## gas-phase reaction Co(CO)2(NO)(PMe3) → Co(CO)(NO)(PMe3) + CO
PBE0-D3(BJ) results
Co-C bond length to the leaving ligand in the reactant: 1.775 Å
total Wiberg-Mayer bond index to the leaving ligand: 0.74
reciprocal of the compliance constant of the bond that breaks: 263 N/m
Bader fragment charge of the leaving ligand before dissociation: -0.22 e
vertical electronic dissociation energy (unrelaxed fragments): 192 kJ/mol